When substitutional Co on the W site at the maximum of the generalized stacking fault energy (GSFE) curve for 1/2[11-1] slip on the (112) plane in W (space group Im-3m) is calculated with RPBE on r2SCAN geometries (remark: not checked against measurements; the reference site may not be converged), the E_seg at the site nearest the fault plane, negative for binding is -0.874 eV.

We ran RPBE on r2SCAN geometries on Sc on Nb's site at the coherent twin boundary on (112) in Nb (space group Im-3m) (after sliding sideways from the ideal structure) (remark: not checked against measurements; the reference site may not be converged) and found that its E_seg at the site nearest the fault plane, negative for binding is -0.159 eV.